Calculated properties

| Formula | Symmetry | System | Theory | Remark | Charge-state transition level (+/3−) referenced to the VBM [eV] | Charge-state transition level (+/3−) under the CBM [eV] |
|---|---|---|---|---|---|---|
| monoclinic AlScLa2O6 | P2_1/c, monoclinic | vacancy on the Sc sublattice | r2SCAN with HSE06 band edges | further charges may be stable | 1.18 | 4.73 |